At the DFT-PBEsol level, Cs4Au3I13 (space group Im-3) shows a total magnetic moment per atom of 0.00 μB/atom.
At the DFT-r2SCAN level, Li8CeC (space group P4/nmm) shows a total magnetic moment per atom of 0.00 μB/atom.
At the DFT-r2SCAN level, K2Cd3Bi4 (space group Cmce) shows a total magnetic moment per atom of 0.00 μB/atom.
According to DFT-r2SCAN, RbLaTc2O6 (space group Pmma) has a total magnetic moment per atom of 0.00 μB/atom.